Computed values

ε-indium monoselenide by HSE06 with spin-orbit coupling → share of Rashba's pattern in the conduction edge's spins in HSE06 0.00 %, valley splitting of the valence edge in HSE06 0.000 meV, excess of the least direct gap over the band gap with spin-orbit coupling in HSE06 0.00 eV
Ga4HgSb4Te (space group #160) by HSE06 with spin-orbit coupling → share of Rashba's pattern in the conduction edge's spins in HSE06 100 %, share of the conduction edge's spins on one axis in HSE06 50 %, overall share of the conduction edge's spins on one axis in HSE06 50 %, valley splitting of the valence edge in HSE06 0.000 meV, excess of the least direct gap over the band gap with spin-orbit coupling in HSE06 0.00 eV